Task: estimate the OFR2 result for TaIrNi2 (space group P4/mmm) (on the lattice of TaCoNi2).
Answer: near-Fermi-level density of states (DOS, window half-width ≈ 0.2 eV) 0.250 states/eV per atom, average Fermi velocity 3.236 10⁵ m/s and maximum local spin moment 0.000 μ_B

Task: estimate the vdW-DF3-opt1 result for TiIrCuIn (space group F-43m).
Answer: near-Fermi-level density of states (DOS, window half-width ≈ 0.2 eV) 0.850 states/eV per atom and average Fermi velocity 2.884 10⁵ m/s

Q: What does PBEsol give for ordered Sn₀.₅Si₃.₅C (space group Imm2)?
A: The near-Fermi-level density of states (DOS, window half-width ≈ 0.2 eV) is 0.211 states/eV per atom.

Task: estimate the LDA result for InTe₂ (space group P-3m1).
Answer: near-Fermi-level density of states (DOS, window half-width ≈ 0.2 eV) 0.527 states/eV per atom and average Fermi velocity 8.275 10⁵ m/s

Task: estimate the HSE06 result for SnPt₆Ta (space group P4/mmm).
Answer: near-Fermi-level density of states (DOS, window half-width ≈ 0.2 eV) 0.362 states/eV per atom

Q: What does PBEsol give for FeCaSrGeO₆ (space group F-43m) (on the lattice of SrCaFeSnO6)?
A: The near-Fermi-level density of states (DOS, window half-width ≈ 0.2 eV) is 0.192 states/eV per atom, the near-E_F spin polarization is 74.44 % and the maximum local spin moment is 3.193 μ_B.

Q: What does optPBE-vdW give for Hf₂NbSe₂Te₄ (space group P3m1)?
A: The near-Fermi-level density of states (DOS, window half-width ≈ 0.2 eV) is 0.632 states/eV per atom.

Task: estimate the LDA+SOC result for Sc₃As₂Te (space group P-3m1).
Answer: near-Fermi-level density of states (DOS, window half-width ≈ 0.2 eV) 0.297 states/eV per atom